Calculations on V5Cu in Cmmm with DFT-LDA yield a DOS near E_F (about ±0.2 eV) of 1.202 states/eV per atom.

With optB88-vdW, we obtain for MgSc3O in Pm-3m (shear strain of +3% between the [110] and [001] directions) a DOS near E_F (about ±0.2 eV) of 0.558 states/eV per atom, a total energy per atom referenced to zero strain of 3.639 meV atom⁻¹ and a shearing stress of 2.103 GPa.

Calculations on Au3Ag2In in P-6m2 (shear strain of +2.25% between the [11-20] and [0001] directions) with BEEF-vdW yield a DOS near E_F (about ±0.2 eV) of 0.292 states/eV per atom, a total energy per atom referenced to zero strain of 0.708 meV atom⁻¹ and a shearing stress of 0.466 GPa.

With HSE, we obtain for BaEuIr2Ge6 in Amm2 a DOS near E_F (about ±0.2 eV) of 0.307 states/eV per atom, a spin polarization near the Fermi level of 1.27 % and a maximum local spin moment of 6.934 Bohr magnetons.

With rev-vdW-DF2, we obtain for 1T-TaSe2 (uniaxially strained by +1.6% along [11-20], zero transverse strain) a DOS near E_F (about ±0.2 eV) of 0.558 states/eV per atom, an average band velocity magnitude at E_F of 4.897 10⁵ m/s, a total energy per atom referenced to zero strain of 2.555 meV atom⁻¹ and a σ (uniaxial, tension positive) of 2.093 GPa.

Calculations on La2PtGa in P4/mmm with WC (remark: doubtful) yield a DOS near E_F (about ±0.2 eV) of 0.603 states/eV per atom.

Calculations on Hf4Al3 in P6/mmm with HSE yield a DOS near E_F (about ±0.2 eV) of 0.271 states/eV per atom.

Calculations on Ag7Cu in Fm-3m with HSE yield a DOS near E_F (about ±0.2 eV) of 0.254 states/eV per atom.